First-principles data

wurtzite AlN [P63mc], Ni on Al's site, charge +1, spin 1, about C3v symmetry, nucleus: N with 1 Ni at 1.89 Å and 3 Al at 1.90 to 1.94 Å, 1.89 Å from the atom with the most spin, mean of 3 alike; HSE (remark: may be spin-contaminated); principal ¹⁴N hyperfine value (smallest in size) 4.02 MHz; principal ¹⁴N hyperfine value (middle in size) 9.34 MHz; principal ¹⁴N hyperfine value (largest in size) 19.8 MHz; core-polarization part of the isotropic ¹⁴N hyperfine coupling -4.73 MHz
InP, V_{P}-N_{P} pair, charge 0, spin 1/2, about C1 symmetry, nucleus: N with 4 In at 2.22 to 2.25 Å, part of the defect, 2.25 Å from the atom with the most spin; HSE (remark: this charge is never the stable one); principal ¹⁴N hyperfine value (smallest in size) 44.2 MHz; principal ¹⁴N hyperfine value (middle in size) 44.4 MHz; principal ¹⁴N hyperfine value (largest in size) 54.8 MHz; core-polarization part of the isotropic ¹⁴N hyperfine coupling -2.90 MHz
GaN, Ga_{i}-Cd_{Ga} pair, charge +1, spin 1/2, about Cs symmetry, nucleus: N with 4 Ga at 1.94 to 1.97 Å, 2.79 Å from the atom with the most spin; HSE (remark: this charge is never the stable one); principal ¹⁴N hyperfine value (smallest in size) 26.0 MHz; principal ¹⁴N hyperfine value (middle in size) 26.0 MHz; principal ¹⁴N hyperfine value (largest in size) 35.0 MHz; core-polarization part of the isotropic ¹⁴N hyperfine coupling -2.45 MHz
beta-Si3N4 [P63/m], Pd_{Si}, charge 0, spin 1, about C1 symmetry, nucleus: N with 2 Si at 1.69 Å and 1 Pd at 1.95 Å, 1.95 Å from the atom with the most spin; HSE (remark: the ground state is unsure); principal ¹⁴N hyperfine value (smallest in size) -0.28 MHz; principal ¹⁴N hyperfine value (middle in size) 1.88 MHz; principal ¹⁴N hyperfine value (largest in size) 16.2 MHz; core-polarization part of the isotropic ¹⁴N hyperfine coupling -4.70 MHz
Si2N2O [Cmc21], Al on Si's site next to Al on Si's site, charge -1, spin 1/2, about C1 symmetry, nucleus: N with 1 Si at 1.73 Å and 2 Al at 1.87 to 1.88 Å, with the most spin; HSE; principal ¹⁴N hyperfine value (smallest in size) -15.6 MHz; principal ¹⁴N hyperfine value (middle in size) -15.7 MHz; principal ¹⁴N hyperfine value (largest in size) 99.6 MHz; core-polarization part of the isotropic ¹⁴N hyperfine coupling -37.7 MHz
h-BN [P63/mmc], Be_{B}-Be_{B} pair, at the measured lattice, charge 0, spin 1, about C1 symmetry, nucleus: N with 2 B at 1.46 to 1.47 Å and 1 Be at 1.65 Å, 2.71 Å from the atom with the most spin; HSE; principal ¹⁴N hyperfine value (smallest in size) -4.38 MHz; principal ¹⁴N hyperfine value (middle in size) -4.56 MHz; principal ¹⁴N hyperfine value (largest in size) 40.1 MHz; core-polarization part of the isotropic ¹⁴N hyperfine coupling -14.7 MHz
zinc-blende GaAs [F-43m], N on As's site next to interstitial H, charge 0, spin 1/2, about C3v symmetry, nucleus: N with 1 H at 1.04 Å and 3 Ga at 2.05 Å, part of the defect, 3.23 Å from the atom with the most spin; HSE; principal ¹⁴N hyperfine value (smallest in size) 45.2 MHz; principal ¹⁴N hyperfine value (middle in size) 45.2 MHz; principal ¹⁴N hyperfine value (largest in size) 56.1 MHz; core-polarization part of the isotropic ¹⁴N hyperfine coupling -2.75 MHz
θ-Al2O3 [C2/m], H_{i}-N_{O} pair, charge +1, spin 1/2, on the O site with 3 Al at a mean 1.79 Å, about C1 symmetry, nucleus: N with 3 Al at 1.82 to 1.91 Å, part of the defect and with the most spin; HSE (remark: this charge is never the stable one); principal ¹⁴N hyperfine value (smallest in size) -15.3 MHz; principal ¹⁴N hyperfine value (middle in size) -15.6 MHz; principal ¹⁴N hyperfine value (largest in size) 104 MHz; core-polarization part of the isotropic ¹⁴N hyperfine coupling -39.3 MHz
tetragonal rutile SnO2, N_{O}-N_{O} pair, charge 0, spin 1, about C2h symmetry, nucleus: N with 3 Sn at 2.10 to 2.11 Å, part of the defect and with the most spin, mean of 2 alike; HSE; principal ¹⁴N hyperfine value (smallest in size) -5.24 MHz; principal ¹⁴N hyperfine value (middle in size) -5.45 MHz; principal ¹⁴N hyperfine value (largest in size) 56.9 MHz; core-polarization part of the isotropic ¹⁴N hyperfine coupling -21.4 MHz
ZrSiO4 [I41/amd], N on O's site, charge +2, spin 1/2, about C1 symmetry, nucleus: N with 1 O at 1.40 Å, 1 Si at 1.83 Å and 1 Zr at 2.21 Å, part of the defect and with the most spin; HSE (remark: a lower, rearranged state exists); principal ¹⁴N hyperfine value (smallest in size) -2.65 MHz; principal ¹⁴N hyperfine value (middle in size) -4.22 MHz; principal ¹⁴N hyperfine value (largest in size) 123 MHz; core-polarization part of the isotropic ¹⁴N hyperfine coupling -42.3 MHz